Computed values

Crystal	Space group	Case	Theory	Remark	Result
inward hopping of B atoms at the stepped (211) facet of Ir	-	1.4 × 10¹⁴ B atoms/cm², from the preferred adsorption site to the preferred site up to 2.15 Å below the surface	rev-vdW-DF2	not checked against measurements; the saddle leads to a state with a displaced host atom	overall barrier (without zero-point energy) 1.75 eV; zero-point correction to the barrier -0.02 eV; rate prefactor (300 °C) 8.3e+12 s⁻¹
Ga_Hf point defect close to the interface of amorphous HfO$_{2}$ on amorphous In$_{3}$GaZn$_{2}$O$_{8}$	-	0.7 Å into the amorphous HfO2 from interface 2, at a site bonded to 8 O, Fermi level at the VBM of amorphous In3GaZn2O8, against α-Ga and hcp Hf	HSE06 hybrid DFT	one site in one model; a hybrid's energy for a metal is a doubtful reference; not checked against measurements	formation energy (charge 0) 7.23 eV; formation energy (charge -1) 8.32 eV
hexagonal NV	P-6m2	Zn diffusion via vacancies, substitutional on the N site, paired with V_N	PBEsol on r2SCAN geometries	not checked against measurements; a structure wasn't relaxed in its final electronic state	solute-vacancy binding energy (positive if they attract) 0.42 eV
reaction HI* → H* + I* on Ru(0001) precovered with 0.6 cymene per nm²	-	1.59 nm² cell, cymene: p-cymene	rev-vdW-DF2	this method missed its lab check on clean surfaces' barriers; the path may rise further; any barrier to entering the layer is left out; only an estimate, as no saddle converged	energy of the transition state relative to the gas-phase reactant -0.59 eV
Ni substituting for Sc at the Σ3 (112)[1-10] symmetric tilt grain boundary of L1₂ Al$_{3}$Sc	-	areal solute density 0.61 atoms/nm²	PBEsol + Landauer transport	the same calculation in r2SCAN missed its lab check on pure metals' clean boundaries; may not be converged	specific resistance added to the clean boundary's 0.14 fΩ m²; specific resistance 1.87 fΩ m²; mean electron reflection probability 51.4 %; Landauer conductance per area 0.2745 ×10¹⁵ S/m²
tetragonal NTi$_{2}$	P4$_{2}$/mnm	Cr interstitial (Cr$_{i}$)	r2SCAN meta-GGA	not checked against measurements	solution energy (against bulk Cr) 4.92 eV
an extra F atom in amorphous Ru80P20	-	mean over cells	r2SCAN on a learned potential's geometries	a learned potential made the glass; too high, as those sites weren't relaxed in DFT	median energy of its other sites above the most stable 1.85 eV
nitrogen on the oxygen site with added fluorine near the interface of a-SiO$_{2}$ on a-InGaZnO$_{4}$	-	z = 6.5 Å into amorphous InGaZnO$_{4}$, with z = 0 at interface 1	HSE06 hybrid DFT	one site in one model; its depth differs with its charge; not checked against measurements	binding energy (positive if bound) relative to a free F atom (charge -1 before and after) 2.66 eV; binding energy (positive if bound) relative to a free F atom (Fermi level at the CBM of amorphous InGaZnO4) 3.66 eV
perovskite BaZrO3 with 1 La for Ba and 1 Na for Ba in 8 formula units	-	lowest arrangement found, stress-free, space group P-4m2	r2SCAN+rVV10	not checked against measurements	effective coordination number of Na 8.2; largest displacement of Na from its ideal site 0.00 Å; mean bond length of La 2.692 Å; shortest bond of La 2.597 Å; effective coordination number of La 9.3; largest displacement of La from its ideal site 0.00 Å
alpha-quartz O$_{2}$Si	P3$_{2}$21	Sn–vacancy defect pair (SnSi–VSi), total spin moment of 0 μB in the 0 charge state and 1 μB in the -1 charge state	HSE06 hybrid DFT	the same atoms are lower as another defect	mass-weighted displacement ΔQ between the charge states (0/-1) 6.16 amu^½ Å; largest displacement of an atom between the charge states (0/-1) 0.61 Å
h-BN-like GaN with 33.3% Lu substitution on the cation sublattice, layers constrained to be planar	-	pinned to the wurtzite polymorph's (0001) surface mesh, biaxial in-plane strain of +1%, cation disorder from a single Ga$_{32}$Lu$_{16}$N$_{48}$ SQS	DFT-LDA	not checked against measurements	lattice constant a 3.360 Å; lattice constant c 4.846 Å
N$_{2}$OSi$_{2}$	-	Si primary knock-on atom (PKA), sinoite structure, c < b < a, PKA with 3 N and 1 O nearest neighbours, 200 atoms at 0 K, launch direction [-0.32 1 -0.84] lying 36° from the nearest bond, closest pass 1.0 Å to the O atom 3.6 Å ahead	r2SCAN molecular dynamics	this method missed its lab check in oxides; the damage lies in a narrow window, as a stronger kick left none	threshold displacement energy (for any lasting damage) 59.0 eV; threshold displacement energy (for a Frenkel pair, not necessarily of the struck atom) 93.0 eV
Si monovacancy near the interface between Al$_{2}$O$_{3}$ and Si(001)	-	4.6 Å into the Si from interface 2, the lower (001) face of Si against Al2O3, at a site bonded to 4 Si	HSE06 hybrid DFT	one site in one model; a nearby site is lower; a lower state of another sort isn't counted; not converged with the cell's size; this method missed its lab check; includes rebonding	vertical level above valence band of Si (charge -1 to -2) 1.47 eV; relaxation energy after the vertical transition (charge -1 to -2) 0.61 eV; vertical level above valence band of Si (charge -2 to -1) 0.60 eV; relaxation energy after the vertical transition (charge -2 to -1) 0.26 eV; mass-weighted displacement ΔQ between the charge states (-1/-2) 13.0 amu^½ Å
(10-10) surface of GaN with one OH group bound to each outermost gallium atom and one hydrogen atom to each outermost nitrogen atom	-	Cl atom (bonded to Ga of the surface; accepting an H bond from O) of reacted SiMe3Cl (split into C3H10OSi (with OH from the slab, with no bond to the surface) and Cl (on Ga)), surface coverage 1.01 nm⁻²	HSE06 ΔSCF on r2SCAN+rVV10 geometries	not checked against measurements; other products may be lower	core-level Cl 2p3/2 binding-energy shift (relative to Cl bonded to Si in gaseous SiMe3Cl) -1.36 eV
rutile O$_{2}$Sn	P4$_{2}$/mnm	substitutional Cu on the Sn site (CuSn), q = 0, S = 3/2, approximately C_2v symmetry	DD-PBE0 on HSE06 geometries	the ground state is unsure	net spin on all the Cu atoms 1.09 electrons; net spin on all the O atoms 1.92 electrons; net spin on all the Sn atoms -0.01 electrons
rutile GeO$_{2}$ (P42/mnm) containing 2.2×10²¹ cm⁻³ substitutional F on O sites (3.12% site fraction)	-	without spin-orbit coupling, periodic arrangement of neutral dopant atoms, undoped bulk r2SCAN cell dimensions	r2SCAN meta-GGA	not checked against measurements	shift of the valence band edge on doping (aligned at the host's cores) -0.091 eV; spectral weight kept by the valence band edge 97 %; share of the valence band edge on F 0.4 %; shift of the conduction band edge on doping (aligned at the host's cores) -0.179 eV; spectral weight kept by the conduction band edge 98 %; share of the conduction band edge on F 0.8 %
substitutional Nb at the Si site 1.9 Å below the Co/Si-terminated CoSi$_{2}$(110) surface	-	-	r2SCAN+rVV10 on rescaled rev-vdW-DF2 geometries	the same calculation in rev-vdW-DF2 missed its lab check on pure metals	substitution energy (Nb taken from solid Nb, Si returned to solid Si) 0.38 eV; segregation energy (from the like site 3.8 Å deep, negative if this site is favored) -0.21 eV
wurtzite OZn	P6$_{3}$mc	C interstitial (C$_{i}$), defect charge +1, spin moment 1 μ$_{B}$, n$_{def}$ = 1×10²⁰ cm⁻³, scattering by free carriers excluded, direction-averaged	PBEsol (partly with r2SCAN force constants) + T-matrix and Boltzmann transport	the same calculation in r2SCAN missed its lab check on dopants that give free carriers; the defect's scattering is probably a little low; leaves out scattering by the defect's spin or reorientation; from a small supercell, whose images affect the defect strongly; rough, as an atom is too loosely held to be harmonic	lattice thermal conductivity at 300 K (free paths limited by boundaries to 20 nm) 8.22 W/(m K); lattice thermal conductivity at 300 K (free paths limited by boundaries to 100 nm) 14.1 W/(m K); lattice thermal conductivity at 300 K (free paths limited by boundaries to 1000 nm) 21.4 W/(m K)
triclinic Ge$_{4}$SSe$_{3}$	P-1	substitutional Li on the Ge site (LiGe), ordered alloy, Wyckoff position 2i with 1 S and 2 Se neighbors at an average distance of 2.53 Å	r2SCAN+rVV10	-	distance from the Li atom to its nearest neighbour, S (charge -1) 2.40 Å; displacement of the Li atom from the lattice site (charge -1) 0.25 Å
post-abstraction complex for RuF5 + GeH3 → RuF4 + GeH3F (gas phase)	-	quintet	PBE0-D3(BJ)//ωB97X-D3(BJ)	not checked against measurements	enthalpy at 298 K relative to the separated reactants -330.9 kJ/mol
amorphous multicomponent oxide with In, Ga and Zn cations in a mole ratio of 2:1:2	-	Ga atom (bonded to 4 O; to 5 O without the defect; 1.99 Å from the defect) at an O vacancy (charge +2; the missing O was bonded to 2 In and 1 Ga; nearest metals Ga at 2.0 Å, In at 2.4 Å, In at 2.4 Å, Zn at 3.1 Å and Ga at 3.3 Å)	r2SCAN meta-GGA	not checked against measurements; a learned potential made the glass; without the cell's charged background, about 0.2 eV higher per unit of positive charge; with the core hole its sign may differ	initial-state Ga 1s binding-energy shift (relative to its element's mean in the defect-free film) 0.39 eV; initial-state Ga 1s binding-energy shift (relative to the same atom without the defect) 0.46 eV
monoclinic HfO$_{2}$	-	Mg–Y defect pair (MgHf–YHf), lowest-energy configuration for each charge state	HSE06 hybrid DFT	not checked against measurements	lowest principal value of the elastic dipole (positive if it expands the crystal) (charge -1, Fermi level at the valence band top) -0.3 eV; middle principal value of the elastic dipole (positive if it expands the crystal) (charge -1, Fermi level at the valence band top) 6.0 eV; highest principal value of the elastic dipole (positive if it expands the crystal) (charge -1, Fermi level at the valence band top) 17.1 eV
wurtzite AlN	-	substitutional Sr on the Al site (SrAl), charge +2, spin 3/2, about Cs symmetry, nucleus: Al with 4 N at 1.85 to 1.92 Å, 1.92 Å from the atom with the most spin, mean of 2 alike	r2SCAN on HSE06 geometries	the ground state is unsure; the isotropic part lacks core polarization	isotropic ²⁷Al hyperfine coupling a -8.16 MHz; axial ²⁷Al hyperfine coupling b (A∥ = a + 2b) 0.17 MHz
short-circuited RuAl(110)/Hf$_{0.5}$Zr$_{0.5}$O$_{2}$(001)/RuAl(110) capacitor with a ferroelectric Pca2_1 film	-	thickness 8 cation planes, ordered alloy, CsCl-structured RuAl at the film's in-plane lattice, abrupt single-domain model, polarization from the cubic fluorite reference, 1/2 F per outermost cation added at the top interface, P pointing up, toward the top interface	PBEsol on r2SCAN+rVV10 geometries	the same calculation in HSE06 missed its lab check	electron barrier (interface that the polarization points away from) 1.46 eV; electron barrier (interface that the polarization points toward) 1.89 eV; hole barrier (interface that the polarization points away from) 2.58 eV; hole barrier (interface that the polarization points toward) 2.15 eV
(100) HfF$_{4}$	-	reaction Hf* + 4 F* + 4 CH3SH(g) → Hf vacancy + Hf(SCH3)4(g) + 4 HF(g) at a top Hf atom (originally bonded to 6 F), 1.52 nm² surface cell	rev-vdW-DF2//r2SCAN+rVV10	r2SCAN+rVV10 missed its lab check on which materials etch	overall reaction energy per atom removed 6.27 eV
hydroxylated (0001) surface of α-Al$_{2}$O$_{3}$ at a bridging OH coverage of 15.3 nm⁻²	-	band of the O-H stretch of OH bonded to two Al (3 modes per cell) at the reacting site after the step O-H* + (O)2MoF4* → (O)3MoF3* + HF (earlier: MoF6 binds at O-H and loses F as HF, then the grafted group loses F as HF to another O-H), cell area 1.4 nm²	r2SCAN+rVV10	the product may have lower forms	mean length of the stretching bonds 0.961 Å; Cartesian force constant between the bond's two atoms (along the bond) 49.4 eV/Å²
Ru substituting for Al at the coincidence interface of Al-terminated θ-CuAl2(001) with Ti(0001)	-	one solute atom per 1.08 nm², matched at 3:15 surface cells, rotated by 15°, Ti strained by 0.1% and -3.6%	DFT (PBEsol)	the same calculation in r2SCAN missed its lab check; an idealized interface, with no sites tried inside the Ti; the partner has distorted; the interface was relaxed in a higher electronic state; the conductor would break within itself first; the fracture surfaces are metastable	Rice-Wang change in the work of separation per solute atom (negative if embrittling) (solute on the CuAl2 fracture surface) 0.73 eV
monoclinic ZrO2	P21/c	Li on Zr's site, charge -2, spin 1/2, about C1 symmetry, nucleus: O with 3 Zr at 2.03 to 2.18 Å, 2.85 Å from the atom with the most spin	r2SCAN on HSE06 geometries	this charge is never the stable one	quadrupole coupling eQVzz/h of ¹⁷O -1.03 MHz; net spin on the atom (in its Voronoi cell) 0.041 electrons
amorphous HfO2 on amorphous Al2O3	-	O atom (bonded to 1 Al at 1.74 Å and 2 Hf at 1.99 to 2.76 Å; 3.2 Å from the defect's centre; 1.3 Å into the amorphous Al2O3 from the interface) at an O vacancy (charge -2; 0.5 Å into the amorphous Al2O3 from the interface) in a stack	PBEsol ΔSCF on HSE06 geometries	atoms' shifts narrowly missed their lab check; one small model of the interface	core-level O 1s binding-energy shift (relative to the mean line inside the amorphous Al2O3 without the defect) -1.06 eV; initial-state part of the O 1s shift (relative to the mean line inside the amorphous Al2O3 without the defect) -0.38 eV; final-state (screening) part of the O 1s shift (relative to the mean line inside the amorphous Al2O3 without the defect) -0.68 eV
diamond cubic Si	Fd-3m	In on Si's site next to interstitial Li, charge 0, C3v symmetry, atom: the defect's Li, with 9 Si and 1 In as neighbours	r2SCAN meta-GGA	-	single-atom (Einstein) wavenumber (stiffest axis, with all other atoms held) 418 cm-1; single-atom (Einstein) wavenumber (middle axis, with all other atoms held) 371 cm-1; single-atom (Einstein) wavenumber (softest axis, with all other atoms held) 368 cm-1; single-atom (Einstein) wavenumber (stiffest axis, with all other atoms held, 64-site cell, one k-point) 419 cm-1
TaSi2	P6222	Re migration by the vacancy mechanism, on Ta's site, paired with a vacancy of Ta	r2SCAN meta-GGA	not checked against measurements	solute-vacancy binding energy (positive if they attract) 0.37 eV
amorphous Ga-Zn oxide (Ga:Zn = 1:5)	-	Zn atom (neighbours O at 1.94, 1.95 and 1.96 Å; nearest metal Zn at 2.51 Å; 2.25 Å from the defect) with the most spin in its sphere at an O vacancy holding one H (charge 0; as H on metal; the missing O was bonded to 5 Zn; nearest metals Zn at 2.0 Å, Zn at 2.2 Å, Zn at 2.2 Å, Zn at 2.4 Å and Zn at 2.5 Å)	HSE06 on r2SCAN geometries	not checked against measurements; a learned potential made the glass; it may ionize in a larger cell; the isotropic part lacks core polarization; this form is never the stable one in HSE06	isotropic ⁶⁷Zn hyperfine coupling 350 MHz; principal ⁶⁷Zn hyperfine value (smallest in size) 337 MHz; principal ⁶⁷Zn hyperfine value (middle in size) 340 MHz; principal ⁶⁷Zn hyperfine value (largest in size) 373 MHz